DFT results

formula & symmetry & theory & elastic modulus C$_{33}$ [GPa] & elastic modulus C$_{44}$ [GPa] & Poisson's ratio (Hill) & longitudinal sound speed in the polycrystalline material [km/s] & polycrystalline shear wave velocity [km/s] & Debye temperature from elastic constants [K] \\
\hline
Ba$_{3}$P$_{2}$Se$_{8}$ & R$\bar{3}$m & DFT (PBEsol) & 68.02 & 9.89 & 0.320 & 3.411 & 1.755 & 192.6 \\